Simulation summary

formula; symmetry; case; method; remark; result
In3GaPAs3; R3m; -1.5% uniaxial strain along [11-20]; PET-OMAD-S+D3(BJ) (machine-learned potential); -; "energy relative to the unstrained cell 1.435 meV/atom; uniaxial stress, positive in tension -1.163 GPa"
GaTe; -; sheet, +3% uniaxial strain in its plane, at right angles to a shortest lattice vector, other dimensions held; PBEsol+D3(BJ); -; "energy relative to the unstrained cell 6.300 meV/atom; uniaxial stress, positive in tension 1.815 N/m"
Ge5 Si9; Cm; shear strain of +3.6% between the [001] and [010] directions; PET-MAD-S 1.6 (machine-learned potential); -; "energy relative to the unstrained cell 5.365 meV/atom; shear stress 2.201 GPa"
Ag1 Ta1 W3; Cm; uniaxially strained by +2% along [001], zero transverse strain; EAM (force field); -; "energy relative to the unstrained cell 7.733 meV/atom; uniaxial stress, positive in tension 7.124 GPa"
Mo1 Se1 Te1; P-6m2; ε_[1-100] = +2.25%, uniaxial; PBE+D3(BJ); -; "energy relative to the unstrained cell 4.743 meV/atom; uniaxial stress, positive in tension 3.189 GPa"
rutile ZnF2; -; biaxially strained by +1.6% in the (001) plane; PET-OMAD-S (machine-learned potential); -; "energy relative to the unstrained cell 2.303 meV/atom; mean in-plane stress, positive in tension 1.930 GPa"
Mg1 O6 Ta2; P42/mnm; uniaxially strained by +1.6% along [001], zero transverse strain; SevenNet-0 (machine-learned potential); -; "energy relative to the unstrained cell 3.026 meV/atom; uniaxial stress, positive in tension 5.096 GPa"
Ba4 Cl1 F1 P2; C2/m; (010)-plane biaxial strain: +1%, cell clamped out of plane; DFT (PBEsol); -; "energy relative to the unstrained cell 1.104 meV/atom; mean in-plane stress, positive in tension 0.627 GPa"
Ga1 In3 N4; Pm; biaxially strained by -2% in the (001) plane; PBEsol+D3(BJ); -; "energy relative to the unstrained cell 8.274 meV/atom; mean in-plane stress, positive in tension -4.661 GPa"
Bi2 Ge2 Te5; Cm; biaxially strained by -0.8% in the (001) plane; DFT-LDA; -; "energy relative to the unstrained cell 1.310 meV/atom; mean in-plane stress, positive in tension -0.846 GPa"
4H-SiC; P63mc; (11-20)-plane biaxial strain: +1.6%, cell clamped out of plane; PET-OMAD-S (machine-learned potential); -; "energy relative to the unstrained cell 8.846 meV/atom; mean in-plane stress, positive in tension 8.312 GPa"
O8 Si3 Sn1; C2; ε_[010] = -1.5%, uniaxial; rigid-ion Morse (force field); -; "energy relative to the unstrained cell 0.243 meV/atom; uniaxial stress, positive in tension -0.325 GPa"
Co5 Cu1; P-3m1; (0001)-plane biaxial strain: +1.6%, cell clamped out of plane; MEAM (force field); -; "energy relative to the unstrained cell 7.776 meV/atom; mean in-plane stress, positive in tension 6.646 GPa"
Si1 Sn1; Imm2; biaxially strained by +1.2% in the (001) plane; GFN1-xTB (tight binding); -; "energy relative to the unstrained cell 1.882 meV/atom; mean in-plane stress, positive in tension 0.923 GPa"
h-BN; P63/mmc; +0.5% biaxial strain in the (0001) plane; rev-vdW-DF2; -; "energy relative to the unstrained cell 1.399 meV/atom; mean in-plane stress, positive in tension 5.275 GPa"
C6 Hf5 Nb1; C2/m; biaxially strained by +1% in the (001) plane; MACE-MPA-0 (machine-learned potential); -; "energy relative to the unstrained cell 4.661 meV/atom; mean in-plane stress, positive in tension 5.956 GPa"
Ge1 Si2 Sn1; R3m; shear strain of +1.5% between the [11-20] and [0001] directions; PET-OMat-S (machine-learned potential); -; "energy relative to the unstrained cell 0.627 meV/atom; shear stress 0.525 GPa"
PdSn4; Ccce; -1.5% uniaxial strain along [001]; SevenNet-l3i5 (machine-learned potential); -; "energy relative to the unstrained cell 0.603 meV/atom; uniaxial stress, positive in tension -0.521 GPa"
cubic perovskite CsCaCl3; Pm-3m; biaxially strained by -3% in the (110) plane; DFT (PBE); -; "energy relative to the unstrained cell 8.911 meV/atom; mean in-plane stress, positive in tension -1.535 GPa"
Al1 Ga1 P2; P3m1; ε_[1-100] = -1%, uniaxial; r2SCAN meta-GGA; -; "energy relative to the unstrained cell 0.921 meV/atom; uniaxial stress, positive in tension -1.440 GPa"
Mg3 S1 Se7 Zn5; Pm; biaxially strained by +1.5% in the (010) plane; PET-OMat-S (machine-learned potential); -; "energy relative to the unstrained cell 3.310 meV/atom; mean in-plane stress, positive in tension 1.440 GPa"
YScSi2O7; C2; +2% biaxial strain in the (010) plane; DFT (PBE); -; "energy relative to the unstrained cell 7.512 meV/atom; mean in-plane stress, positive in tension 4.861 GPa"
La2Pt3Pd3; P-4m2; -1% biaxial strain in the (100) plane; PET-OMAD-S (machine-learned potential); -; "energy relative to the unstrained cell 3.644 meV/atom; mean in-plane stress, positive in tension -2.254 GPa"
fcc Al; -; (001)-plane biaxial strain: +2%, cell clamped out of plane; DFT (PBEsol); doubtful; energy relative to the unstrained cell 8.558 meV/atom